Q: What does r2SCAN give for a C dangling bond (backed by three Si, a C adatom over a second-layer C) with added H near the interface of SiO2 on the polar faces of 4H-SiC (model 2) (0.4 Å into the amorphous SiO2 from interface 1, the Si face, (0001), of 4H-SiC against SiO2) (remark: one site in one model; one charge is only metastable; a lower structure may be missing; the defect moves or rebonds away from this site; the same calculation in HSE06 missed its lab check)?
A: The transition level above valence band of 4H-SiC (+1/0) is -0.40 eV.